formula	symmetry	method	remark	result
tetragonal IrRh2Cr	P4/mmm	DFT (r2SCAN)	-	interband ε2 (0.5 eV) 143; interband ε2 (0.75 eV) 104; interband ε2 (1 eV) 69; interband ε2 (1.25 eV) 50; interband ε2 (1.5 eV) 42; interband ε2 (2 eV) 30
trigonal Bi4Mg5Ba	P-3m1	GW (G₀W₀@r2SCAN)	-	calculated band gap 0.85 eV
palmierite-type V2Sr3O8	-	r2SCAN+SOC	-	valence spin splitting 0.00 meV; valence spin splitting coefficient α 0.00 eV Å; conduction spin splitting 0.00 meV; conduction spin splitting coefficient α 0.00 eV Å
rhombohedral NiTe	R3m	DFT (r2SCAN)	-	mean Bader charge (Ni) 0.09 e; mean Bader charge (Te) -0.09 e
C10H13BrN2O4	P21	r2SCAN+rVV10	-	energy above hull 299 meV/atom; cohesive energy 4.61 eV/atom; density 1.69 g/cm³
monoclinic Al6Ag2Sr7F34	C2/m	hybrid DFT (HSE06)	-	calculated band gap 5.32 eV
monoclinic BiYSe3	P2_1/m	r2SCAN+rVV10	-	electrons per atom (filled shells, Y 4d) 1.8; electrons per atom (filled shells, Bi 6s) 2.0; band centre from the valence band top (filled shells, Bi 6s) -10.10 eV; electrons per atom (filled shells, Bi 6p) 2.3; electrons per atom (filled shells, Se 4p) 4.6; band centre from the valence band top (filled shells, Se 4p) -1.93 eV
orthorhombic Zn2CoLa5	Pbam	DFT (r2SCAN)	-	unscreened plasma energy of free electrons 2.30 eV; least unscreened plasma energy over polarisations 1.76 eV; lowest plasmon 11.22 eV; plasmonic quality −ε1/ε2 at 633 nm 0.21; sunlight absorbed by an opaque piece 39 %; daylight through a 10 nm film 21 %
tetragonal Pt3LaB	P4mm	DFT (r2SCAN)	metallic, and in good metals electrons carry most of the heat	electronic thermal conductivity by Wiedemann Franz at 300 K 85 W/(m K); bulk over shear modulus 2.78; longitudinal sound speed 4.23 km/s; transverse sound speed 2.09 km/s; mean sound speed 2.34 km/s; Debye temperature 272 K; minimum lattice thermal conductivity 0.71 W/(m K)
La4Ag3Sb8	I-42m	r2SCAN+rVV10	-	states at the Fermi level per eV per atom of its element (La 5d) 0.24; states at the Fermi level per eV per atom of its element (La 4f) 0.11; states at the Fermi level per eV per atom of its element (Ag 4d) 0.085; states at the Fermi level per eV per atom of its element (Sb 5s) 0.017; states at the Fermi level per eV per atom of its element (Sb 5p) 0.46
tetragonal FeBiO4	I4_1md	r2SCAN+U shifted to the HSE06 gap	-	refractive index at long wavelengths 2.42; electronic permittivity 5.85; refractive index at 589 nm 2.66; birefringence at long wavelengths 0.136; birefringence at 589 nm 0.143; onset of direct absorption at 1 per μm 1.77 eV
triclinic CuSeO4·H2O	P-1	r2SCAN+U	-	calculated least direct gap 2.52 eV
cubic NiRh2Si	Fm-3m	DFT (r2SCAN)	-	interband ε2 (0.5 eV) 57; interband ε2 (0.75 eV) 39; interband ε2 (1 eV) 41; interband ε2 (1.25 eV) 36; interband ε2 (1.5 eV) 30; interband ε2 (2 eV) 25
triclinic C10H20I8S4	P-1	r2SCAN+rVV10	-	mean electron effective mass 7.50 electron masses
Pd6Sn2As	P-62m	DFT (r2SCAN)	-	interband ε2 (0.5 eV) 37; interband ε2 (0.75 eV) 30; interband ε2 (1 eV) 27; interband ε2 (1.25 eV) 34; interband ε2 (1.5 eV) 33; interband ε2 (2 eV) 23
RbCaBiCl6	P-31c	r2SCAN shifted to the HSE06 gap+SOC	-	refractive index at 589 nm (across c) 1.86; refractive index at 589 nm (along c) 1.83